Calculated properties

According to DFT-r2SCAN, the (311) surface of Pt5Si2 (C2/c) has a surface energy of 1.5 J/m2.

At the r²SCAN+rVV10 level, the (001) surface of MgGeSb2 (I-42d) (remark: may be polar) shows a surface energy of 0.8 J/m2.

According to DFT-r2SCAN, a (210)-oriented NiZnSn surface (F-43m) (without spin polarization) has a surface energy of 1.3 J/m2.

According to DFT-PBEsol, a (20-21)-oriented Sc2InN surface (P6_3/mmc) has a surface energy of 1.4 J/m2.

According to DFT (LDA), a (001)-oriented Nb3Te2 surface (I4/mmm) has a surface energy of 0.1 J/m2.

According to r²SCAN+rVV10, the (101) surface of Zr2Al3 (Fdd2) has a surface energy of 2.0 J/m2.

At the DFT-r2SCAN level, a (111)-oriented V2RuGe surface (F-43m) shows a surface energy of 2.1 J/m2.

According to DFT-r2SCAN, a (10-1)-oriented Ca3Ga3N5 surface (P-1) has a surface energy of 1.0 J/m2.

At the r²SCAN+rVV10 level, the (10-10) surface of KAlSiO4 (P31c) (remark: may be polar) shows a surface energy of 1.9 J/m2.

According to DFT-r2SCAN, a (111)-oriented Heusler Ni2ZrGa surface (Fm-3m) (without spin polarization) has a surface energy of 1.9 J/m2.

According to DFT-r2SCAN, a (101)-oriented ordered PbHf0.125Zr0.5Ti0.375O3 surface (I4mm) (remark: perhaps lowered by a distortion) has a surface energy of 1.0 J/m2.

At the DFT-r2SCAN level, a (1-21)-oriented Bi17W3O34 surface (P1) (remark: perhaps lowered by a distortion) shows a surface energy of 0.4 J/m2.

At the DFT-r2SCAN level, a (310)-oriented ordered ZnSiSb1.9375As0.0625 surface (C2) (remark: may be polar) shows a surface energy of 0.7 J/m2.

At the DFT-r2SCAN level, a (121)-oriented ZnGaAlSe4 surface (I-4) shows a surface energy of 0.6 J/m2.

At the DFT-r2SCAN level, the (211) surface of AuInSe2 (I-42d) (remark: perhaps lowered by a distortion) shows a surface energy of 0.2 J/m2.

At the DFT-PBEsol level, a (21-30)-oriented Zr6AlTe2 surface (P-62m) shows a surface energy of 1.5 J/m2.

According to r²SCAN+rVV10, a (210)-oriented CuAu-ordered Ga0.5Al0.5As surface (P-4m2) has a surface energy of 1.1 J/m2.

At the DFT-r2SCAN level, a (011)-oriented VFeAs2 surface (Pmc2_1) shows a surface energy of 1.0 J/m2.

According to r²SCAN+rVV10, a (001)-oriented Ag2CdSnTe3S surface (Cm) has a surface energy of 0.3 J/m2.

According to DFT-r2SCAN, a (001)-oriented Y2Hf2N3 surface (C2/m) has a surface energy of 1.8 J/m2.

At the DFT-r2SCAN level, a (31-2)-oriented La5RuTe4 surface (C2/m) shows a surface energy of 0.5 J/m2.

According to DFT-r2SCAN, a (10-14)-oriented YAgS2 surface (R3m) (remark: may be polar) has a surface energy of 0.5 J/m2.

According to DFT-r2SCAN, a (010)-oriented ordered CdTe0.25Se0.75 surface (Pmm2) has a surface energy of 0.3 J/m2.

At the r²SCAN+rVV10 level, the (010) surface of Na2MgBr4 (Pbam) shows a surface energy of 0.3 J/m2.

At the DFT-r2SCAN level, the (111) surface of SrRhSi2 (Cmcm) shows a surface energy of 1.0 J/m2.

At the DFT-r2SCAN level, a (001)-oriented CaBiTaO5 surface (Pbca) shows a surface energy of 0.7 J/m2.

At the DFT-r2SCAN level, the (011) surface of Nd2MnN3 (Immm) shows a surface energy of 1.7 J/m2.

According to DFT-r2SCAN, a (11-1)-oriented Y6Bi17NbO36 surface (P1) has a surface energy of 0.5 J/m2.

At the r²SCAN+rVV10 level, the (100) surface of Zn2TeSe (P-4m2) shows a surface energy of 0.5 J/m2.

According to r²SCAN+rVV10, the (0001) surface of Sc6O (P-31m) has a surface energy of 1.5 J/m2.

At the DFT-PBEsol level, the (110) surface of half-Heusler MgCuBi (F-43m) shows a surface energy of 0.7 J/m2.

At the DFT-r2SCAN level, a (301)-oriented Y2Rh2In surface (P4/mbm) shows a surface energy of 1.2 J/m2.